Computed values

r2SCAN+rVV10 predicts that amorphous Si64C20H8N8 at 2.433 g/cm³ (remark: a learned potential made the glass) has an electronic contribution to the dielectric constant of 12.4 and a static dielectric constant of 15.9.